zincblende GeSi, Bi replacing Ge (Bi_Ge), ordered model, charge +1, no free-carrier scattering, 1e20 defects/cm³
functional: r2SCAN + T-matrix and Boltzmann transport
remark: this method missed its lab check on dopants that give free carriers; the real, disordered material conducts heat much less well
κph at 300 K for a 20 nm phonon-boundary scattering length: 8.02 W/m-K
κph at 300 K for a 100 nm phonon-boundary scattering length: 16.2 W/m-K
κph at 300 K for a 1000 nm phonon-boundary scattering length: 26.1 W/m-K

gas-phase reaction CaBr2 → CaBr + Br
functional: a collision-limit estimate on ωB97M(2)//PBE0-D3(BJ)
remark: not checked against measurements
upper-bound log10 k(p→∞) at 200 °C, with k in s⁻¹: -29.6
upper-bound log10 k(p→∞) at 300 °C, with k in s⁻¹: -21.5
upper-bound log10 k(p→∞) at 400 °C, with k in s⁻¹: -15.9